Calculated properties

* single F-for-Ti substitution 3.8 Å under the mixed Si–Ti termination of Ti₅Si₃(0001), F moves off-site on relaxation: rev-vdW-DF2 height of F above the clean surface's top atoms -4.19 Å, displacement of F from the lattice site 1.15 Å, distance from F to the nearest Ti 2.10 Å, distance from F to the nearest Si 2.20 Å, Bader charge of F -0.85 e, largest displacement of a host atom 0.34 Å
* pentamolybdenum trisilicide (Mo₅Si₃) (I4/mcm, #140), 0.2 at% Mo above stoichiometry: r²SCAN + transition-state theory with r²SCAN vibrations (remark: this method missed its lab check on diffusion in compounds; a lower path may exist) Arrhenius activation energy at 300 °C of the net-transport (not tracer) diffusivity of Si (in the basal plane) 4.97 eV, log10 of the net-transport (not tracer) diffusivity of Si in cm²/s at 100 °C (in the basal plane) -69.4, log10 of the net-transport (not tracer) diffusivity of Si in cm²/s at 300 °C (in the basal plane) -46.2, log10 of the net-transport (not tracer) diffusivity of Si in cm²/s at 400 °C (in the basal plane) -39.6, prefactor of the net-transport (not tracer) diffusivity of Si (in the basal plane) 0.003 cm²/s, activation volume of the net-transport (not tracer) diffusivity of Si (in the basal plane) 0.80 atomic volumes